First-principles data

* amorphous SiO₂ with a surface OH concentration of 4.1 × 10¹⁴ cm⁻², etch step (*O)2SiF(OH) + HF(g) + NH3(g) → (*O)SiF2(OH) + *OH + NH3(g) (HF breaking the Si-O back bond, with NH3 as the proton's relay), initial bond lengths at one Si site: Si–F 1.59 Å, Si–O 1.59, 1.61, 1.63 Å, cell area 1.45 nm²: ωB97M-V//r2SCAN+rVV10 with a CCSD(T) cluster correction (remark: r2SCAN+rVV10 missed its lab check on barriers; one patch of a glass that a learned potential made; one site of one small amorphous model; the reference surface relaxed to a lower form; the surface is metastable, as it has a lower form) intrinsic barrier from the adsorbed state 0.49 eV, energy of the TS referenced to the separated reactants -0.83 eV, Ea,reverse relative to an intermediate 0.33 eV
* Si₀.₅Ge₀.₅(001) 2×1 surface with spectator H adatoms away from the reaction site, its in-plane lattice fixed to that of Si (−2.0% strain), reaction SiH2Cl2(g) → SiH2Cl* + Cl* (dissociative adsorption) at the two atoms of one dimer (bare Ge and bare Ge), lateral cell area of 2.36 nm²: r2SCAN+rVV10 (remark: this method missed its lab check on barriers; one random arrangement of the alloy) forward reaction barrier from the adsorbed state 0.39 eV, apparent barrier referenced to separated reactants -0.04 eV, activation energy for the back reaction 1.53 eV, effective energy barrier (largest climb from any state to any later state on the path) 0.39 eV
* β-Si₃N₄(0001) surface with OH and NH densities of 6.0 and 6.0 nm⁻², respectively, reaction N-H* + MoOF4 → N-MoOF3* + HF, slab cell with a surface area of 1.50 nm²: optB88-vdW//r2SCAN+rVV10 (remark: r2SCAN+rVV10 missed its lab check on barriers; a lower path may exist; includes a surface proton's move; the slab has a lower form) transition-state energy relative to the adsorbed state 2.40 eV
* Cl/Si(100)-(2×1) at one Cl per dimer atom, reaction B2H6 → B2H5* + H* (opening one of the surface's Si-Si bonds), slab cell with a surface area of 1.18 nm²: ωB97M-V//r2SCAN+rVV10 (remark: r2SCAN+rVV10 missed its lab check on barriers) transition-state energy relative to the adsorbed state 2.80 eV, transition-state energy referenced to the reactants at infinite separation 2.59 eV
* a-Al₂O₃ with an OH site density of 7.2 sites/nm², reaction SiMe2(NMe2)2 → SiMe2(NMe2)* + NMe2* (SiMe2(NMe2)2 = bis(dimethylamino)dimethylsilane), slab cell with a surface area of 1.11 nm²: rev-vdW-DF2//r2SCAN+rVV10 (remark: r2SCAN+rVV10 missed its lab check on barriers; one patch of a glass that a learned potential made; other bonds change too; the saddle covers only part of the step; the slab has a lower form) transition-state energy relative to the adsorbed state 1.74 eV, transition-state energy referenced to the reactants at infinite separation 0.48 eV
* TiN(111) capped by 1 ML O in the next-layer N positions, with one in three O bearing H, reaction O-H* + MoOF4 → O-MoOF3* + HF, slab cell with a surface area of 0.93 nm²: RPBE//r2SCAN+rVV10 (remark: r2SCAN+rVV10 missed its lab check on barriers; crowded by its periodic images; the adsorbed molecule is an ion) transition-state energy relative to the adsorbed state 0.62 eV
* non-crystalline AlOF, ligand transfer F* + BCl3 → Cl* + BFCl2, which hands Cl to a top Al atom (originally bonded to 4 F and 2 O), A = 1.39 nm² per surface cell: ωB97M-V//r2SCAN+rVV10 (remark: r2SCAN+rVV10 missed its lab check on barriers; a lower path may exist; much of the barrier may be the way back from a partly reacted state; one site of one small amorphous model; the barrier may be largely the molecule's release from another site; the starting site has a lower form) intrinsic barrier from the adsorbed state 0.49 eV, energy of the TS referenced to the separated reactants -0.16 eV, reverse activation energy from the adsorbed products 0.82 eV, maximum energy climb along the path through desorption, from any state to a later one 0.65 eV